- Al4Co5Si (space group P4/mmm), (110)-oriented surface: r2SCAN electron work function 5.0 eV
- SrBaGe3 (space group Cmcm), (111)-oriented surface: r2SCAN electron work function 3.1 eV
- Sr5Ge2 (space group C2/c), (311) surface: r2SCAN specific surface energy 0.6 J/m²
- IrNiBa2O6 (space group I4/mmm): r2SCAN+U bulk modulus B_0 138 GPa
- Ta2CaO4 (space group Pmm2): HSE06 computed minimum vertical gap between the valence and conduction bands 2.33 eV, computed E_g^SOC 1.85 eV
- CoRb2Te3O12 (space group R-3m): r2SCANh net magnetic moment μ 0.1 μB per atom
- Ir2KO4 (space group R-3m): r2SCAN volume per atom 15 A^3/atom
- Cu4NiSr5 (space group Cmcm), (041)-oriented surface, ISPIN = 1: r2SCAN specific surface energy 0.4 J/m²
- Si2HCl (space group P3m1): r2SCAN mass density 1.78 g/cc, ΔE vs. competing phases 82 meV per atom, cohesive energy per atom 3.62 eV/atom
- MoSr2O5 (space group P1): HSE06 electronic contribution to the dielectric constant 3.19, wavenumber of the lowest optical phonon at the Γ point 54 1/cm, highest phonon frequency at Γ with the non-analytical term correction 925 1/cm
- Al18Zn2Hf3Mg (space group Pmm2), (001)-oriented surface: r2SCAN H adsorption energy (r2SCAN) -0.21 eV, N adsorption energy (r2SCAN) -1.55 eV, E_ads(H) − E_ads(N) (r2SCAN) 1.34 eV
- VCoCuO6 (space group P2_1): r2SCAN maximum magnetic moment on an individual atom 0.88 μB, saturation magnetization 0.00 T, E(lowest non-FM order) − E(FM) -13 meV per magnetic atom
- ZrEu4N4 (space group C2/m), (20-1)-oriented surface: r2SCAN specific surface energy 0.7 J/m²
- cesium tellurate (Cs2TeO4) (space group Pnma): r2SCAN mass density 4.54 g/cc, ΔE vs. competing phases -115 meV per atom, cohesive energy per atom 3.67 eV/atom
- CoTaSi (space group F-43m), (331)-oriented surface, ISPIN = 1: r2SCAN (remark: may be polar) specific surface energy 3.1 J/m²
- Pb26CsSe26F (space group R3m): HSEsol formation energy -0.7 eV/atom
- V2Rh3AgO10 (space group R-3m): HSE06 computed bandgap energy 1.9 eV
- RuPrSi (space group P4/nmm): PBEsol mass density 7.35 g/cc, electronic density of states at the Fermi level N(E_F) 0.68 per eV per atom
- orthorhombic indium monosulfide: PBEsol modulus of elasticity in shear 20 GPa, modulus of elasticity in tension 51 GPa
- PdRe3Ti4 (space group P4/mmm): r2SCAN mass density 11.79 g/cc, cohesive energy per atom 6.22 eV/atom, electronic density of states at the Fermi level N(E_F) 0.576 per eV per atom
- Zn3Se2S (space group Cc), (010) surface: r2SCAN+rVV10 specific surface energy 0.6 J/m²
- HgBe4Te5 (space group I-4m2): r2SCAN mass density 5.83 g/cc, ΔE vs. competing phases 37 meV per atom, cohesive energy per atom 3.08 eV/atom
- sodium orthoniobate (Na3NbO4) (space group P2/c): HSE06 computed bandgap energy 5.6 eV
- BiMg2InO6 (space group R3): HSE06 formation energy -1.8 eV/atom